r2SCAN+rVV10 run on AlBr2GeI4 (I-42m, no. 121) finished: net magnetization = 0.00 Bohr magnetons per atom
r2SCAN+rVV10 run on Ba2O6SbTa (Fm-3m, no. 225) finished: net magnetization = 0.00 Bohr magnetons per atom